{"compound": "monoclinic nickel diphosphide", "space_group": "C2/c, no. 15", "system": "r2SCAN-optimized structure", "method": "B3LYP", "calculated min. direct gap [eV]": 1.90, "experiment": "optical gap 0.73 eV (300 K, direct)"}